First-principles data

Crystal; Space group; System; Theory; Result
Ba2TiSnS6; #99; (001) in-plane biaxial strain of -0.8%; r2SCAN; "energy relative to the unstrained structure 1.034 meV atom⁻¹; average in-plane stress (tensile positive) -0.763 GPa; average DOS within approximately ±0.2 eV of the Fermi level 0.167 states/eV per atom"
Sr3PtAl2InSi2; #38; -; PBEsol; average volume per atom 22.5 A^3/atom